compound  space group  case  functional  result
CaBiAsO₆  #149  +0.5% (112̄0) biaxial strain  r²SCAN  lowest optical phonon at the zone centre (negative if imaginary) 107.4 cm⁻¹; mean electronic relative permittivity 3.951; long-wavelength refractive index (mean over directions) 1.988
CaZn₃O₄  #166  -  PBEsol  lowest optical phonon at the zone centre (negative if imaginary) 88.88 cm⁻¹; mean electronic relative permittivity 5.001; mean lattice thermal conductivity at 300 K 3.512 W/(m K); lattice thermal conductivity across the c axis at 300 K 3.727 W/(m K); lattice thermal conductivity along the c axis at 300 K 3.083 W/(m K); mean lattice thermal conductivity at 300 K with a single isotope of each element 3.535 W/(m K)
LuLiSSe  #166  -  PBEsol  lowest optical phonon at the zone centre (negative if imaginary) 60.78 cm⁻¹; mean electronic relative permittivity 6.589; long-wavelength refractive index (mean over directions) 2.567; birefringence (extraordinary less ordinary index) -0.095
YSi₂  #139  -  HSE03  lowest optical phonon at the zone centre (negative if imaginary) 189.9 cm⁻¹
ScMg₃AlO₆  #160  -  PBEsol  lowest optical phonon at the zone centre (negative if imaginary) 78.16 cm⁻¹; mean electronic relative permittivity 3.429; long-wavelength refractive index (mean over directions) 1.852; birefringence (extraordinary less ordinary index) -0.089
rhombohedral BiAlO₃  #161  shear strain of +6.75% between the [11̄00] and [112̄0] directions  r2SCAN+D3(BJ)  lowest optical phonon at the zone centre (negative if imaginary) 73.25 cm⁻¹; mean electronic relative permittivity 5.523; long-wavelength refractive index (mean over directions) 2.350
L21 TiCu₂Al  -  -1.6% (001) biaxial strain  LDA  lowest optical phonon at the zone centre (negative if imaginary) 149.5 cm⁻¹
Ca3MgO4  Cmmm  +1.6% uniaxial strain along [001], other dimensions held  PBEsol  lowest optical phonon at the zone centre (negative if imaginary) 118.0 cm⁻¹; mean electronic relative permittivity 3.799; long-wavelength refractive index (mean over directions) 1.949
TiGe₃C₄  #160  -  GFN1-xTB (tight binding)  lowest optical phonon at the zone centre (negative if imaginary) 86.80 cm⁻¹
In₂Ga₂BAs₅  #119  uniaxial [110] strain of +4.5%  PET-OMAD-S (machine-learned potential)  lowest optical phonon at the zone centre (negative if imaginary) 45.34 cm⁻¹
In5N4P  R3m  -2.25% uniaxial strain along [0001]  r²SCAN  lowest optical phonon at the zone centre (negative if imaginary) 37.75 cm⁻¹
Mo₃Rh₂Co  #187  P = 4 GPa  r²SCAN  lowest optical phonon at the zone centre (negative if imaginary) 68.41 cm⁻¹